DFT results

At the DFT-r2SCAN level, Ag3SnP7 [P2_1/m, monoclinic] (biaxial ε∥ = +3%, (001) plane) shows a directionally averaged hole effective mass (harmonic mean) of 0.799 m₀ and a ⟨σ∥⟩ (tension positive) of 4.149 GPa.